Computed values

crystal	space group	system	theory	result
tetragonal Sc₂AuAg₃	#99	point defect Pb_Ag (next to 5 Ag and 5 Sc), 1 out of 12	r2SCAN+rVV10	density of states within about 0.4 eV of the Fermi level 0.285 states/eV per atom
tetragonal Ir₄Rh	#87	(110) face, film thickness 12.8 Å	r²SCAN	density of states within about 0.2 eV of the Fermi level 1.147 states/eV per atom